| compound | system | theory | remark | isotropic O-17 hyperfine coupling of the atom with the most spin (charge state -1) [MHz] |
|---|---|---|---|---|
| zinc on the hafnium site near the interface of a-HfO2 on a-InGa3Zn2O8 | 2.5 Å into the amorphous HfO2 from interface 2, at a site bonded to 6 O | HSE | one site in one model; this method missed its lab check | -53.1 |
| interstitial O near the Al2O3/GaN(0001) interface | 3.8 Å into the amorphous Al2O3 from interface 1, the Ga face, (0001), of GaN against Al2O3, bonded to 2 Al + 1 O at charge 0, bonded to 3 Al at charge -2 | HSE | one site in one model; this method missed its lab check | -84.4 |
| interstitial O near the interfaces of Hf0.5Zr0.5O2 over SiO2 on Si(001) | 0.7 Å into the amorphous SiO2 from interface 2, the first interface of SiO2 with Hf0.5Zr0.5O2, bonded to 1 Hf + 2 Zr at charge 0, bonded to 1 Hf + 2 Si at charge -2 | HSE | one site in one model; its depth differs with its charge; this method missed its lab check | -44.5 |
| O interstitial defect in the vicinity of the monoclinic HfO2(001)/a-SiO2 interface | 5.2 Å into the amorphous SiO2 from interface 2, bonded to 1 O + 2 Si at charge +1, bonded to 2 Si at charge -2 | HSE | one site in one model; this method missed its lab check | -50.9 |